pseudomorphic Pb film on monolayer MoS$_2$ by rev-vdW-DF2 (remark: the same calculation in r2SCAN+rVV10 missed its lab check on wetting; the program warned about an electronic state) → mean adatom binding energy in the first ML, gas-phase atom reference (positive = bound) 2.65 eV
B–Si pair (neutral atoms, isolated), most stable electronic state found, E = 0 for the dissociated atoms by scalar-relativistic r2SCAN (remark: not checked against measurements) → interaction energy ΔE$_{int}$ at 0.07 Å 9134.2 eV, interaction energy ΔE$_{int}$ at 0.1 Å 5436.3 eV, interaction energy ΔE$_{int}$ at 0.125 Å 3821.7 eV, interaction energy ΔE$_{int}$ at 0.15 Å 2823.3 eV, interaction energy ΔE$_{int}$ at 0.2 Å 1717.0 eV, interaction energy ΔE$_{int}$ at 0.25 Å 1145.8 eV
non-crystalline In–Ga–Zn oxide with [In]:[Ga]:[Zn] = 3:1:2, mean spectrum of 8 random O atoms, pristine structure from quench run 2, 1 eV line broadening, absolute energy scale set by the measured peak of ZnO by LAK with a full core hole on r2SCAN geometries (remark: not checked against measurements; a learned potential made the glass) → O K-edge XAS peak cross-section (1st of 2 peaks) 0.96 Mb, oxygen K-edge photoabsorption cross section at peak 2 of 2 0.79 Mb
MoP in P-6m2 by HSE06 hybrid DFT (remark: not checked against measurements) → spin-summed Fermi surface area 25.9 Å⁻², v$_F$ (Fermi-surface average) 8.22 ×10⁵ m/s, density of states at the Fermi level 0.307 states/(eV atom)